DFT results

Compound  Theory  Remark  Result
surface reaction AlH(N(CH3)2)(ads) → Al(N(CH3)2)(ads) + H(ads) on RuAl(110) with Al/Ru termination  optB88-vdW//rev-vdW-DF2  this method puts whole depositions too far uphill  reaction energy with each species adsorbed separately 0.13 eV
CH2CHCHCH* → CH2CHCCH* + H* on Ir(100)  RPBE//rev-vdW-DF2  -  transition-state energy relative to the adsorbed reactant 0.43 eV